DFT results

| Compound | Symmetry | Case | Functional | Remark | Result |
|---|---|---|---|---|---|
| Ga3AlP4 | P-43m | In on Ga's site, an ordered alloy | r2SCAN | - | Bader charge of the In atom (defect charge 0) 0.95 e |
| magnesium zinc oxide MgZnO2 | No. 26 | C incorporated on the Zn sublattice, ordered alloy | r2SCAN | - | Bader charge of the C atom (defect charge +2) 1.91 e; Bader charge of the C atom (defect charge 0) 1.20 e |
| GB diffusion of Cl in bcc W (along the Σ5(310)[001] STGB) | - | - | PBEsol | the same calculation in r2SCAN missed its lab check | segregation energy from its most stable site in bulk W (negative if bound) -1.87 eV |
| WSe2 | - | recoiling Se atom, 2H polytype, bonded to 3 W, 168-atom cell at 0 K, at r2SCAN+rVV10's lattice, kicked about 3° off [11-20], 47° from pointing at a bonded neighbour, on a line that passes 0.2 Å from the Se atom 3.3 Å ahead, one trajectory after a recoil of 29.7 eV | r2SCAN | not checked against measurements | potential energy over the perfect crystal's (at the trajectory's highest frame) 23.49 eV |
| A-La2O3 | - | Hf incorporated on the La sublattice neighboring the O self-interstitial, charge 0, spin 1/2, about Cs symmetry, nucleus: La with 8 O at 2.38 to 2.97 Å, 2.97 Å from the atom with the most spin, mean of 2 alike | HSE06 | this charge is never the stable one | net spin on the atom (in its Voronoi cell) -0.008 electrons; net p spin on the atom (in its PAW sphere) -0.001 electrons; net d spin on the atom (in its PAW sphere) -0.004 electrons; net f spin on the atom (in its PAW sphere) -0.001 electrons |
| bare Ir(111) | - | band of the antisymmetric deformation of CH3 bonded to N (the higher in wavenumber of 2 such; 2 modes per cell) at the reacting site before the step NMe2* + H* → HNMe2 (earlier: HNMe2 dissociates at a bond to H), 1.0 nm² cell | rev-vdW-DF2 | not checked against measurements | infrared intensity (per cell, field normal to the surface) 3.1 km/mol |
| bare GaN(10-10) surface | - | O atom (in O4Ru; bonded to Ru, and to N of the surface) of reacted RuO4 (split into O3Ru (on Ga and N) and O (on Ga)), coverage = 1.01/nm2 | r²SCAN ΔSCF on r²SCAN+rVV10 geometries | not checked against measurements; other products may be lower | initial-state part of the O 1s shift (relative to O bonded to Ru in gaseous RuO4) 0.20 eV |
| near-interfacial V_O in Si0.5Ge0.5(001)/SiO2/HfO2 (Si0.5Ge0.5 pseudomorphic to Si) | - | 0.3 Å into the Si0.5Ge0.5 from interface 1, the upper (001) face of Si0.5Ge0.5 against SiO2, total charge 0, reaction: Si-Si + H2O → Si-OH + H-Si | HISS | one path at one site in one model; the molecule starts bonded to another atom; not checked against measurements | energy of the initial state relative to the neutral site alone and H2O in the gas -1.57 eV |
| hafnium zirconium oxide HfZrO4 | No. 7 | C incorporated on the O sublattice neighboring Mg incorporated on the Hf sublattice, polar orthorhombic phase, Hf and Zr in alternate (001) planes, charge +1, spin 1/2, on the O site with 2 Hf and 1 Zr at a mean 2.11 Å, about C1 symmetry, nucleus: O with 1 C at 1.41 Å, 2 Zr at 2.17 to 2.34 Å and 1 Mg at 2.31 Å, 1.41 Å from the atom with the most spin | HSE06 | this charge is never the stable one | isotropic ¹⁷O hyperfine coupling a -11.7 MHz; axial ¹⁷O hyperfine coupling b (A∥ = a + 2b) -13.9 MHz; quadrupole coupling eQVzz/h of ¹⁷O -7.64 MHz; field-gradient asymmetry η 0.54; net spin on the atom (in its Voronoi cell) 0.080 electrons; net s spin on the atom (in its PAW sphere) 0.002 electrons |
| initially bare Ru(10-10), then modified (added O: 13.1 per nm²) | - | recoil ejection of O from the surface, kick along the outward normal to the O atom, which has 2 O-Ru bonds to the surface and is outermost, 0.92 nm² cell at 0 K, one trajectory after a recoil of 5.101 eV | r²SCAN molecular dynamics | - | kinetic energy of the O along the normal (at 7.35 fs) 3.20 eV; kinetic energy of the O along the normal (at 17.44 fs) 1.52 eV; kinetic energy of the O along the normal (at 32.83 fs) 0.58 eV; kinetic energy of the O along the normal (at 53.83 fs) 0.32 eV |
| GaMe3 adsorbed on β-Si3N4(0001) with 6.0 Cl and 6.0 NH per nm² | - | molecularly adsorbed at 0.67 per nm² | r²SCAN+rVV10 | at best metastable, as a reacted form is lower in r2SCAN+rVV10 | net Bader charge on the adsorbate 0.00 e; vacuum level shift on adsorption 0.02 eV |
| niobium volume diffusion in crystalline fcc rhodium | - | - | RPBE | the same calculation in r2SCAN missed its lab check | energy of the substitutional Nb above the most stable state of Nb there 0.00 eV; energy of the pair of substitutional Nb and a vacancy on Rh sites above the most stable state of Nb there 1.59 eV |
| amorphous multicomponent oxide with In, Ga and Zn cations in a mole ratio of 2:1:3 | - | O atom (bonded to 1 In and 3 Zn at 1.94 to 2.19 Å), quenched structure 3, no defects | HSE06 on r²SCAN geometries | such values missed their lab check; a learned potential made the glass | quadrupole coupling C_Q of ¹⁷O 1.43 MHz |
| ZrSiO4 | I41/amd | N on O's site, charge +2, spin 1/2, about C1 symmetry, nucleus: Zr with 8 O at 2.04 to 2.53 Å, 3.43 Å from the atom with the most spin | DD-PBE0 on HSE06 geometries | a lower, rearranged state exists; the isotropic part is numerically unsure by about 3 MHz; the isotropic part lacks core polarization | isotropic ⁹¹Zr hyperfine coupling a -3.51 MHz |
| Fe on Ga's site near the interface of amorphous Al2O3 on amorphous InGa3Zn2O8 | - | 0.4 Å into the amorphous InGa3Zn2O8 from interface 1, at a site bonded to 4 O | HSE06 | one site in one model; the glass itself may hold the carrier; includes a wider rearrangement of the stack; not converged with the cell's size; an unsure charge correction | transition level above valence band of amorphous InGa3Zn2O8 (+3/+2) 0.78 eV; transition level below conduction band of amorphous InGa3Zn2O8 (+3/+2) 2.08 eV; transition level above valence band of amorphous Al2O3 (+3/+2) 0.52 eV; transition level below conduction band of amorphous Al2O3 (+3/+2) 4.92 eV; transition level above valence band of amorphous InGa3Zn2O8 (+1/0) 1.90 eV; transition level below conduction band of amorphous InGa3Zn2O8 (+1/0) 0.96 eV |
| anatase-phase TiO2/SiO2 superlattice with (001) interfaces | - | 5/1 superlattice, fully relaxed, space group I-4m2, ideal anatase axes with a ≤ b, single domain, 0 K, clamped strain | PBEsol | the same calculation in r2SCAN+rVV10 missed its lab check; functionals give different space groups | permittivity between fields of ±1 MV/cm (normal to the layers) 19.4; polarization induced by 1 MV/cm (normal to the layers) 1.63 μC/cm²; energy density stored at 1 MV/cm (normal to the layers) 0.82 J/cm³ |
| hydroxylated monoclinic HfO2(-111), with 2.3 terminal OH and 2.3 bridging OH per nm², then modified (added HCl: 0.8 per nm²) | - | recoil ejection of Cl from the surface, kick along the outward normal to the Cl atom, which has 1 Cl-Hf bond to the surface and is outermost, 1.31 nm² cell at 0 K | r²SCAN molecular dynamics | not checked against measurements | outward kinetic energy left to the Cl once it has escaped (estimated after a recoil of 6.45 eV) 0.44 eV; outward kinetic energy left to the Cl once it has escaped (estimated after a recoil of 7.993 eV) 1.97 eV |
| reaction Co(CH2CHCH2)(CO)3(g) + 1/2 CH3CH(CH3)OH(g) → Co(s) + 1/2 CH3C(CH3)O(g) + 3/2 CH2CCH2(g) + 3/2 CO2(g) | - | - | optB88-vdW//rev-vdW-DF2 | this method missed its lab check, putting depositions too far uphill | electronic reaction energy 1.39 eV; reaction free energy with each gas at 1 bar (200 °C) -0.08 eV; reaction free energy with each gas at 1 bar (300 °C) -0.35 eV; reaction free energy with each gas at 1 bar (400 °C) -0.62 eV |
| hydroxylated wz-ZnO(0001) (5.6 μ-OH nm⁻²) | - | surface O atom (bonded to H and Zn, and to In of the adsorbate; donating an H bond to O; 0.6 Å above the adsorbate-free surface's top heavy atom) beside the adsorbed product of the step O-InEt2* + H2O → O-InEt(OH)* + C2H6 (earlier: InEt3 binds at O-H and loses Et as C2H6), coverage = 0.92/nm2 | HSE06 ΔSCF on r²SCAN+rVV10 geometries | its lab check passed, but had no case like this; the slab has an unscreened polarization field; the slab's own field lowers the top's lines by roughly 0.2 eV against the substrate's; the product may have lower forms | core-level O 1s binding energy (from the vacuum level of the adsorbate-free surface, calibrated to one measured line) 534.45 eV; core-level O 1s binding-energy shift (relative to the substrate's own line) 1.34 eV |
| initially bare Ge(100), with buckled dimers (p(2×2)), then modified (added HF: 6.3 per nm²) | - | recoil ejection of GeF2 from the surface, kick along the outward normal to the group GeF2 as a whole, which has 2 Ge-Ge bonds to the surface and whose Ge lies 3.38 Å below the highest atom, 1.28 nm² cell at 0 K | HSE06 on r²SCAN geometries | the same calculation in r2SCAN missed its lab check on differences between elements' cohesive energies | frozen-atom removal energy (to take neutral GeF2 far away with every atom frozen) 2.67 eV |
| reaction Al(iPr-amd)Cl* → Al(iPr-amd)* + Cl* on Al/Cu-terminated η2-CuAl(001) (axes b < c < a) | - | iPr-amd: N,N'-diisopropylacetamidinate | optB88-vdW//rev-vdW-DF2 | this method puts whole depositions too far uphill | reaction energy (each species adsorbed separately) 0.78 eV |
| N-site O at the (10-11) twin boundary in TaN (WC structure type) | - | Γ = 1/0.90 atoms/nm² | RPBE | not checked against measurements | segregation energy from a substitutional site in bulk TaN (negative if bound) (most stable site) -0.63 eV |
| amorphous Ga-Zn oxide (Ga:Zn = 1:2) | - | Ga atom (bonded to 6 O; to 5 O without the defect; 2.44 Å from the defect) at interstitial H (charge -1; as a hydroxyl; nearest metals Ga at 2.4 Å, Ga at 2.6 Å, Zn at 2.6 Å, Zn at 2.8 Å and Zn at 3.0 Å) | HSE06 on r²SCAN geometries | such values missed their lab check; a learned potential made the glass; metals trap two of the electrons, and in HSE06 such forms are almost never as stable as charge +1; the sign means little, as η is near 1 | quadrupole coupling C_Q of ⁷¹Ga -15.5 MHz |
| isolated Ni adatom at the A-type step (square microfacet) of Cu(111) | - | - | RPBE | - | energy at the step's foot relative to the terrace -0.728 eV |
| TiB2 | P6/mmm | Y migration by the vacancy mechanism, on Ti's site, paired with a vacancy of Ti | RPBE on r²SCAN geometries | the same calculation in r2SCAN missed its lab check; may not be converged with the cell's size | activation energy of diffusion at a fixed vacancy concentration 5.67 eV |
| MoBr4 adsorbed on Mo(110) with a precoverage of 3.6 C2H5 nm⁻² | - | A = 1.12 nm² | RPBE//rev-vdW-DF2 | the same calculation in rev-vdW-DF2 missed its lab check on clean surfaces; an adsorbed state may be short-lived | adsorption energy (negative if bound) -2.07 eV |
| gaseous RuH(Me-amd)2(CH3)(CO) | - | Me-amd: N,N'-dimethylacetamidinate | ωB97X-D3(BJ) | a species has a lower, rearranged form | dipole moment 3.77 D |
| cubic Sc2O3 | Ia-3 | vacancy of O next to interstitial H, charge 0, C1 symmetry, atom: the defect's H, with 4 Sc as neighbours | r2SCAN | the H fills the vacancy | single-atom (Einstein) wavenumber (stiffest axis, with all other atoms held) 1286 cm-1; single-atom (Einstein) wavenumber (middle axis, with all other atoms held) 984 cm-1; single-atom (Einstein) wavenumber (softest axis, with all other atoms held) 664 cm-1 |
| (101)-oriented alpha-cristobalite SiO2 with 4.9 Q3 Si-OH surface sites per nm² | - | band of the wag of OH2 bonded to La (mixed with the rock of OH2 bonded to La; one mode per cell) at the reacting site before the step La-O-H* + HfCl4 → La-O-HfCl3* + HCl (earlier: LaCp3 binds at O-H and loses Cp as CpH, then H2O replaces the grafted group's Cp with OH, releasing CpH (twice)), simulation cell of 1.6 nm² | PBEsol | such values missed their lab check in r2SCAN+rVV10; other bonds also changed, which the equation doesn't show; less sure, as it couples to atoms that were held | harmonic wavenumber 636 cm-1 |
| In2O3 in the amorphous state | - | reaction In-O + CH3OH → In-OCH3 + H-O of one molecule with one In-O bond, lowest value found among bonds of this type | r²SCAN on r²SCAN+rVV10 geometries | the same calculation in r2SCAN+rVV10 missed its lab check on reaction energies; a learned potential made the glass; the search is unsure in glasses with a metal; the attacked bond doesn't fully break | reaction energy (from the free gas and the empty glass, negative if favourable) 0.93 eV |
| monoclinic ZrO2 | - | Cd incorporated on the Zr sublattice, total magnetic moment 1 μB for q = -1 and 0 μB for q = -2 | HISS | one charge is never the lowest (negative U) | mass-weighted displacement ΔQ between the charge states (-1/-2) 2.74 amu^½ Å; largest displacement of an atom between the charge states (-1/-2) 0.17 Å |
| crystalline GaP (F-43m) containing 6.25 Be_Ga impurities per hundred Ga sites (1.5×10²¹ cm⁻³) | - | periodic neutral impurities, r2SCAN lattice of the undoped host, spin-orbit coupling neglected | r2SCAN | the same calculation in HSE06 missed its lab check | calculated change in the band gap on doping (between the host-like band edges) 0.010 eV |